First-principles data

- O DB (two Al backbonds) + H near the a-Al2O3/ML-WSe2 interface, 1.5 Å into the amorphous Al2O3 from interface 1: HSE06+D3(BJ) (remark: one site in one model; a lower structure may be missing; not checked against measurements) passivation energy with atoms taken from or released to H2 molecules, E_F at mid-gap of 1L WSe2 (negative exothermic) -1.85 eV
- baddeleyite-type hafnium dioxide, Y–Y complex (YHf–YHf), charge -1, spin 1/2, about C1 symmetry, nucleus: Y with 7 O at 2.17 to 2.34 Å, part of the defect, 2.33 Å from the atom with the most spin: hybrid DFT (HSE06) (remark: a lower, rearranged state exists; the isotropic part lacks core polarization) ⁸⁹Y isotropic hyperfine coupling constant 4.17 MHz, anisotropic ⁸⁹Y hyperfine parameter b (A∥ = a + 2b) 0.14 MHz
- interstitial Ga near a-SiO2 on a-InGaZnO4, model 2, 2.3 Å into the amorphous SiO2 from interface 2, bonded to 5 O at charge +3, bonded to 1 O at charge +1: hybrid DFT (HSE06) (remark: one site in one model; its depth differs with its charge) net spin magnetic moment in charge state +3 0.00 Bohr magnetons, nearest-neighbour distance of the Ga atom (Ga–O), q = +3 1.876 angstrom, net atomic charge on the Ga atom from IAO population analysis, charge state +3 1.10 e
- Ir in place of one Mo atom 2.4 Å below the Si-terminated Mo3Si(110) surface: RPBE on rescaled rev-vdW-DF2 geometries (remark: the same calculation in rev-vdW-DF2 missed its lab check on pure metals) substitutional formation energy E_form (Ir supplied by solid iridium, Mo removed to solid molybdenum) 0.40 eV, impurity segregation energy, E(this site) − E(same site type 4.1 Å deep) -0.29 eV
- zinc-blende indium(III) phosphide (F-43m), Mg–N complex (MgIn–NP), charge -1, C3v symmetry, local vibrational mode: the 4th highest of 4, 2-fold degenerate, in a phonon gap: DFT (r2SCAN) KE(defect Mg)/KE(mode) 0.45, largest single-atom fractional contribution to the mode kinetic energy among the 3 P neighbors 2.60 Å away from the Mg of the defect 0.07, fraction of the mode's kinetic energy on a P atom 2.60 Å from the defect's Mg atom (2nd largest fraction among 3 such atoms) 0.06, fraction of the mode's kinetic energy on a P atom 2.60 Å from the defect's Mg atom (3rd largest fraction among 3 such atoms) 0.06, fraction of the mode's kinetic energy on a nearby In atom (larger contribution of 2 such atoms) 0.04, fractional contribution of a nearby indium atom to the kinetic energy of the mode (lesser of 2 such contributions) 0.03
- SiCl(CH3)3 + CH3CH2OH → Si(CH3)3(OCH2CH3) + HCl (gas-phase protonolysis): ωB97X-D3(BJ) activation entropy at 298 K and 1 bar relative to the separated reactants on the singlet surface -179.0 J/(mol K), ZPE correction to the singlet barrier height measured from the isolated reactants 8.4 kJ/mol
- amorphous multicomponent oxide with In, Ga and Zn cations in a mole ratio of 3:1:1, In atom (bonded to 5 O at 2.06 to 2.29 Å), defect-free, quenched sample 6: r²SCAN with semicore states (remark: such values missed their lab check, which had only other elements; a learned potential made the glass) ¹¹⁵In NQCC (C_Q) 177 MHz
- V_O with 2 N substituting for 2 adjacent O, near the amorphous Al2O3/amorphous InGaZnO4 interface, 5.1 Å into the amorphous Al2O3 from interface 1: hybrid DFT (HSE06) (remark: one site in one model; includes a wider rearrangement of the stack; this method missed its lab check) (+3/+2) charge transition level above the VBM of amorphous InGaZnO4 1.88 eV
- diamond cubic Si (Fd-3m), Ge on Si's site next to interstitial Si, net spin 0 μB at charge +2 and 1 μB at charge +1: r²SCAN + one-dimensional multiphonon theory with HSE06 coupling (remark: one charge is never the lowest (negative U); from an extrapolated curve; near or past the s-wave limit, so it only shows fast capture; such values missed their lab check badly, and real capture can be far faster) electron capture cross-section σ_n at 300 K via direct multiphonon emission, defect charge q = +2 before capture 1.8e-13 cm²
- H at an interstitial site near the interface between (001)-oriented silicon and its SiO2 overlayer in model 2, 1.1 Å into the Si from interface 1, bonded to 2 Si at charge +1, bonded to 1 Si at charge -1: hybrid DFT (HSE06) (remark: one site in one model; this method missed its lab check) isotropic hyperfine coupling constant A_iso of the 29Si nucleus with the most spin density, charge state 0 -176.3 MHz
- bare W(110) slab, C atom (in C8H21N2Si; bonded to 2 H, N and C; C-N 1.49 Å, C-C 1.51 Å) of reacted SiH2(NEt2)2 (split into C8H21N2Si (on W) and H (on W)), coverage 0.67 per nm²: RPBE ΔSCF on r²SCAN+rVV10 geometries (remark: not checked against measurements; other products may be lower) core-level C 1s binding-energy shift (relative to C bonded to 2 H, N and C in gaseous SiH2(NEt2)2, after adding the adsorbate-free surface's work function) -0.51 eV
- NbC (niobium(IV) carbide) (Fm-3m), Os dissolved, rich limits set by the pure elements or spontaneous vacancies, ignoring other compounds: DFT (r2SCAN) (remark: this method missed its lab check; this route is in doubt) Q (V_Nb mechanism, equilibrium, Nb-rich, from the most stable site) 7.03 eV, equilibrium activation energy for diffusion by the C vacancy mechanism, relative to its most stable site (Nb-rich limit) 5.89 eV, equilibrium activation energy for diffusion by the Nb vacancy mechanism, relative to its most stable site (C-rich limit) 6.97 eV, Q (V_C mechanism, equilibrium, C-rich, from the most stable site) 6.08 eV
- monoclinic ZrO2 (P21/c), Ni on Zr's site, charge -2, spin 1, about C1 symmetry, nucleus: Zr with 7 O at 1.97 to 2.33 Å, 3.8 Å from the atom with the most spin: PBEsol on HSE06 geometries (remark: not checked against measurements) ⁹¹Zr nuclear quadrupole coupling constant (NQCC) -22.0 MHz
- amorphous In-Ga-O with In:Ga = 1:5, Ga atom (bonded to 5 O; 2.55 Å from the defect) at an O vacancy (charge +2; the missing O was bonded to 1 In and 2 Ga; nearest metals In at 2.3 Å, Ga at 2.5 Å, Ga at 2.9 Å, Ga at 3.1 Å and Ga at 3.3 Å): HSE06 on r²SCAN geometries (remark: such values missed their lab check; a learned potential made the glass; includes a lasting rearrangement of the glass) ⁷¹Ga quadrupolar coupling constant C_Q 36.8 MHz
- AlIn3As4 (P-43m), Al-site vanadium, an ordered alloy: r²SCAN+rVV10 vanadium Bader net charge at a total defect charge of +1 1.28 e, vanadium Bader net charge at a total defect charge of 0 1.25 e
- Na2Si2O5 in the amorphous state, one N2 molecule, at one cell's bottleneck, in a ring of 2 Na, 3 Si and 5 O atoms, centred 1.27 Å from the nearest atom of the undisturbed glass, closest contact N to Na 2.46 Å, at the transition state: r²SCAN+rVV10 (remark: a learned potential made the glass; bonds of the glass change; a lower path may be missing) overall charge on the molecule by Bader partitioning -0.05 e, molecular bond length 1.112 angstrom, maximum atomic displacement of the glass 1.86 angstrom, strain energy stored in the glass 0.89 eV, strain energy not recovered on removing the gas 0.25 eV